Calculated properties

formula, system, functional, remark, result
Cl-passivated Si(001)-(2×1), "reaction GeH2(g) + Cl* → GeH2Cl* (insertion in a surface bond) at a surface Ge atom next to Ge, surface cell area 2.36 nm²", transition-state theory on rev-vdW-DF2//r2SCAN+rVV10, not checked against measurements; a barrierless path may exist, "log10(rate/s⁻¹) per free site from the gas at 1 Torr, 400 °C 4.3; log10(rate/s⁻¹) per free site from the gas at 1 Torr, 600 °C 3.7; log10(rate/s⁻¹) per free site from the gas at 1 Torr, 800 °C 3.3; log10(rate/s⁻¹) per free site from the gas at 1 Torr, 1000 °C 3.1"
"hydroxylated α-cristobalite SiO2(101) (4.9 OH/nm², single silanols)", "etch step (*O)3Si(CF3) + H2O(g) → (*O)2Si(CF3)(OH) + *OH (H2O breaking the Si-O back bond), 1.63 nm² supercell", transition-state theory on HSE06-D3(BJ)//r2SCAN+rVV10 with a CCSD(T) cluster correction, r2SCAN+rVV10 missed its lab check on barriers; a higher saddle may lie on the way, "log10(r/s⁻¹) for barrier crossing per vacant site from the gas at 1 Torr and 25 °C -16.9; log10(r/s⁻¹) for barrier crossing per vacant site from the gas at 1 Torr and 250 °C -8.9; log10(r/s⁻¹) for barrier crossing per vacant site from the gas at 1 Torr and 600 °C -4.5; log10 of the forward rate constant (s⁻¹) at 25 °C, starting from the adsorbed reactant -13.8; log10 of the forward rate constant (s⁻¹) at 250 °C, starting from the adsorbed reactant -2.6; log10 of the forward rate constant (s⁻¹) at 600 °C, starting from the adsorbed reactant 3.3"
"H-covered Si(001)-(2×1) with rebonded SB step edges, apart from the reacting sites", "reaction SiH3CH3(g) → SiH2CH3* + H* (dissociative adsorption) at the two atoms of the upper terrace's last dimer (bare Si and bare Si), surface cell area 4.73 nm²", transition-state theory on HSE06-D3(BJ)//r2SCAN+rVV10, r2SCAN+rVV10 missed its lab check on barriers, "log10(rate/s⁻¹) per free site from the gas at 1 Torr, 400 °C 3.1; log10(rate/s⁻¹) per free site from the gas at 1 Torr, 600 °C 2.8; log10(rate/s⁻¹) per free site from the gas at 1 Torr, 800 °C 2.7; log10(rate/s⁻¹) per free site from the gas at 1 Torr, 1000 °C 2.6; base-10 logarithm of the rate constant (s⁻¹) at 400 °C, with the adsorbed state as the initial state 10.8; base-10 logarithm of the rate constant (s⁻¹) at 600 °C, with the adsorbed state as the initial state 11.1"
β-Si3N4(0001) with 6.0 F and 6.0 NH per nm², "etch step (*N)2(*NH)SiF + HCl(g) → (*N)2SiClF···*NH2 (HCl adding across the Si-N back bond (to *NH)), 1.50 nm² cell", transition-state theory on HSE06-D3(BJ)//r2SCAN+rVV10 with a CCSD(T) cluster correction, r2SCAN+rVV10 missed its lab check on barriers, "log10(r/s⁻¹) for barrier crossing per vacant site from the gas at 1 Torr and 25 °C -20.5; log10(r/s⁻¹) for barrier crossing per vacant site from the gas at 1 Torr and 250 °C -10.8; log10(r/s⁻¹) for barrier crossing per vacant site from the gas at 1 Torr and 600 °C -5.6; log10 of the forward rate constant (s⁻¹) at 25 °C, starting from the adsorbed reactant -15.2; log10 of the forward rate constant (s⁻¹) at 250 °C, starting from the adsorbed reactant -4.0"
unpassivated Ge(111)-2×2 surface with germanium adatoms, "reaction SiH4(g) → SiH3* + H* (dissociative adsorption; SiH3 goes to the Ge rest atom and H to the Ge adatom) at an adatom and the nearest rest atom (bare Ge and bare Ge), surface cell area 1.66 nm²", transition-state theory on rev-vdW-DF2//r2SCAN+rVV10, r2SCAN+rVV10 missed its lab check on barriers, "log10(rate/s⁻¹) per free site from the gas at 1 Torr, 300 °C -3.9; log10(rate/s⁻¹) per free site from the gas at 1 Torr, 400 °C -2.9; log10(rate/s⁻¹) per free site from the gas at 1 Torr, 500 °C -2.2; base-10 logarithm of the rate constant (s⁻¹) at 300 °C, with the adsorbed state as the initial state 2.6; base-10 logarithm of the rate constant (s⁻¹) at 400 °C, with the adsorbed state as the initial state 3.7; base-10 logarithm of the rate constant (s⁻¹) at 500 °C, with the adsorbed state as the initial state 4.6"